Computed values

r2SCAN+rVV10 predicts that triclinic ordered In<sub>0.5</sub>Ga<sub>0.5</sub>BAs<sub>2</sub> in #1 has a m<sub>e</sub>* of 0.21 mₑ.
DFT (r2SCAN) predicts that orthorhombic SrCaGeS<sub>4</sub> in #43 has a m<sub>e</sub>* of 0.66 mₑ.
HISS predicts that Ca2SCl2 in P-3m1 has a m<sub>e</sub>* of 0.63 mₑ.
DFT (r2SCAN) gives tetragonal Hf<sub>2</sub>TiO<sub>6</sub> in #136 (remark: doubtful) a m<sub>e</sub>* of 1.85 mₑ.
DFT-PBEsol predicts that orthorhombic ordered BaS<sub>0.8</sub>Te<sub>0.2</sub> in #71 (remark: doubtful) has a m<sub>e</sub>* of 0.43 mₑ.
DFT (r2SCAN) predicts that triclinic Cs<sub>2</sub>Rb<sub>2</sub>Ag<sub>3</sub>AuS<sub>2</sub>Se<sub>2</sub> in #1 has a m<sub>e</sub>* of 0.47 mₑ.
DFT-PBEsol predicts that monoclinic CsPbInBr<sub>4</sub>Cl<sub>2</sub> in #5 has a m<sub>e</sub>* of 0.98 mₑ.
MS1 gives monoclinic GaAlSSe<sub>2</sub> in #9 a m<sub>e</sub>* of 0.30 mₑ.
rMS-RPBEl predicts that Sb2S2Te in R-3m has a m<sub>e</sub>* of 0.16 mₑ.
DFT (r2SCAN) predicts that orthorhombic ordered Ba<sub>0.75</sub>Sr<sub>0.25</sub>O<sub>2</sub> in #69 (remark: doubtful) has a m<sub>e</sub>* of 0.75 mₑ.
DFT (r2SCAN) predicts that monoclinic BiSbSe<sub>3</sub> in #8 has a m<sub>e</sub>* of 0.17 mₑ.
DFT-PBEsol predicts that monoclinic Ba<sub>2</sub>CaAg<sub>2</sub>S<sub>4</sub> in #12 has a m<sub>e</sub>* of 0.30 mₑ.